Calculations on CoZrSb [#216] (on the lattice of ZrCoBi) with r²SCAN yield a CBM effective mass of 1.72 m₀. With PBE, we obtain for MoPbSr2O6 [#225] (at 4.5 GPa) (remark: doubtful: the gap is so narrow that the bands may be inverted) a CBM effective mass of 1.61 m₀. Calculations on TiSiC2 [#156] with LDA yield a CBM effective mass of 0.88 m₀. With PBEsol, we obtain for GaScO3 [#12] (-2% uniaxial strain along [100]) a CBM effective mass of 0.43 m₀. Calculations on TaNbO5 [P2/m] with GLLB-SC (remark: doubtful) yield a CBM effective mass of 1.84 m₀. Calculations on TiHfCaBaO6 [#216] with r²SCAN yield a CBM effective mass of 0.68 m₀. Calculations on GaAlSb2 [Cm] (+1.6% uniaxial strain along [001]) with r2SCAN+rVV10 yield a CBM effective mass of 0.12 m₀. Calculations on a sheet of Sb2Ge3O9 (+1.5% uniaxial strain in its plane, at right angles to a shortest lattice vector, other dimensions held) with r²SCAN yield a CBM effective mass of 5.19 m₀. With PBE, we obtain for Al4PAsSb2 [#6] (on the lattice of Ga4PAsSb2) a CBM effective mass of 0.33 m₀. With r²SCAN, we obtain for TiHfSrBaO6 [#47] a CBM effective mass of 0.71 m₀. With PBE, we obtain for Sn3Hf3N8 [#174] a CBM effective mass of 0.32 m₀. With LDA, we obtain for AlFeBi2O6 [#146] (-0.75% biaxial strain in the (0001) plane) a CBM effective mass of 4.48 m₀. With PBEsol, we obtain for CuAlGeSe4 [I-4] (remark: doubtful) a CBM effective mass of 0.52 m₀. Calculations on In3GaS4 [P3m1] with PBE+D3(BJ) yield a CBM effective mass of 0.15 m₀. Calculations on La2BeSb2Te [#187] with r2SCAN+SOC yield a CBM effective mass of 0.58 m₀. Calculations on AlGaSc2O6 [#146] (at 5 GPa) with PBEsol (remark: doubtful: the result may have an error that comes from the set-up or the analysis) yield a CBM effective mass of 2.98 m₀. With r²SCAN, we obtain for HfZr3O8 [Amm2] (-1% biaxial strain in the (010) plane) a CBM effective mass of 0.85 m₀. Calculations on ScCsRb2F6 [#87] (-2.4% biaxial strain in the (110) plane) with LDA yield a CBM effective mass of 0.49 m₀. Calculations on SnTiPb2O6 [#25] (-0.75% biaxial strain in the (100) plane) with revPBE yield a CBM effective mass of 0.60 m₀. Calculations on lanthanum yttriate [#156] with PBE yield a CBM effective mass of 1.02 m₀. With PBEsol, we obtain for InScO3 [#161] (at 9 GPa) a CBM effective mass of 0.40 m₀. With MS2, we obtain for M'-YTaO4 [P2/c] (at 5 GPa) a CBM effective mass of 1.77 m₀. With PBEsol, we obtain for příbramite (copper antimony diselenide) [#62] (+3% biaxial strain in the (001) plane, other dimensions held) a CBM effective mass of 0.32 m₀. With PW91, we obtain for B1 magnesium selenide a CBM effective mass of 0.29 m₀. Calculations on Mg5Cd2O7 [I4/mmm] (-1.5% biaxial strain in the (001) plane) with PBE yield a CBM effective mass of 0.27 m₀. With PBE, we obtain for ScInLi2O4 [#164] a CBM effective mass of 0.41 m₀. Calculations on KAu3S2 [C2/m] (-2.25% biaxial strain in the (001) plane, other dimensions held) with PBE+D3 yield a CBM effective mass of 0.40 m₀. Calculations on MgZn2O3 [P63mc] (at 12 GPa) with r²SCAN yield a CBM effective mass of 0.27 m₀. Calculations on Ga2InP3 [#119] (-3.6% uniaxial strain along [100], other dimensions held) with rVV10 yield a CBM effective mass of 0.10 m₀. With rSCAN, we obtain for Al4TeSeS2 [#6] a CBM effective mass of 0.50 m₀. Calculations on CaH2O2 [#164] with rev-vdW-DF2 yield a CBM effective mass of 0.49 m₀. Calculations on Zn3CdS4 [#156] (+6.75% shear strain between [0001] and [11-20]) with GLLB-SC yield a CBM effective mass of 0.19 m₀.